Computed values

[B3LYP-D4/C-PCM] first transition state in the aqueous oxidation of the Si-Si bond of Si(SiH3)3-SiH3 (a cluster model of silicon) by H2O2 with NH3, 3 further explicit waters, etchant at 1 mol/L, its parts already together, multistep oxidation; at this point: Si-O forms (remark: the vibrations don't confirm a saddle): length of the Si–Si bond to the leaving group = 2.342 angstrom, modulus of the imaginary frequency ω_i = 25 1/cm
[B3LYP-D4/C-PCM] the second transition state in the aqueous oxidation of the Si-Si bond of Si(OH)3-Si(GeH3)3 (a cluster model of SiGe) by HO2⁻, 3 further explicit waters, etchant at 1 mol/L, multistep oxidation; at this point: Si-O forms, Si-Si breaks, O-O breaks and 2 H transfers: length of the Si–Si bond to the leaving group = 2.470 angstrom, modulus of the imaginary frequency ω_i = 448 1/cm